Calculated properties

- molybdic oxide-II [P21/m, no. 11], nanosheet, layer count 2: rev-vdW-DF2 conduction band minimum below the vacuum level 6.99 eV; vs lab value: MoO3 (Pnma): electron affinity 6.4 eV
- Al2B4N3P3 [C2, no. 5]: MACE-MPA-0 (machine-learned potential) (remark: doubtful: the cell and its end members may not have kept one structure) formation energy referenced to the I-4m2 phases of AlB2N3 and AlB2P3 362.9 meV/atom
- HfTaNbC3 [I4mm], (110) surface, 9.1 Å film: MACE-MPA-0 (machine-learned potential) γ_surf 1.84 J m⁻²
- Hf2O3S3Sn, nanosheet: PBEsol directional harmonic mean hole mass ⟨1/m_h*⟩⁻¹ 0.356 m0
- PtSe8Sn3 [P2/m, no. 10], Nb_Sn defect (site 3 of 3), substitution level 1/6: r²SCAN+rVV10 (remark: doubtful: it includes the strain energy of another functional's geometry) substitution energy -0.83 eV
- Al2CuTi3(001) surface [P2/m, no. 10], film 13.6 angstroms in thickness: LDA (remark: doubtful) E_vac − E_F 4.62 eV
- KNa5S6 [Amm2, no. 38], V_Na^{0} defect (site 1 of 3), 36-atom supercell, referenced to the pure elements: WC (remark: doubtful: it includes the strain energy of another functional's geometry) formation energy 2.41 eV
- rock-salt lithium chloride(110) surface, film 8.9 angstroms in thickness: PBEsol calculated E_g 5.06 eV; vs lab value: bulk LiCl (NaCl structure, Fm-3m): band gap 9.5 eV (approximate value)
- Na2HgO2 [I4/mmm], (110) surface, 7.4 Å film: PBE γ_surf 0.22 J m⁻²
- wurtzite zinc(II) sulfide(10-10) surface, film 6.6 angstroms in thickness: PET-OMAD-S+D3(BJ) (machine-learned potential) γ_surf 0.72 J m⁻²
- ordered Ga0.75Al0.25Sb [P3m1, no. 156]: PET-OMAD-S (machine-learned potential) average volume per atom 28.7 Å^3/atom
- BiSbSeTe2 [P2/m, no. 10], nanosheet, layer count 2: optB88-vdW conduction band minimum below the vacuum level 4.62 eV
- B4N3P [R-3m, no. 166], nanosheet, layer count 3: PBE+D3(BJ) cleavage energy 0.31 J m⁻²
- ordered GaSe0.625S0.375 [P3m1, no. 156], Fe_Ga defect (site 7 of 8), substitution level 1/24: PBE+D3(BJ) unit cell dimension a 3.722 Å, c-axis length 31.18 Å, mean dopant-site bond length (CN = 4) 2.397 Å, relative variation of the volume per atom -0.671 %
- HfNbC2 [P-6m2], (11-20) surface, 9.6 Å film: PET-MAD-S 1.6 (machine-learned potential) γ_surf 3.56 J m⁻²
- AgBiK2Sb2 [P-4m2, no. 115], Hf_Bi defect, substitution level 1/4: PET-OMAD-S (machine-learned potential) substitution energy -1.54 eV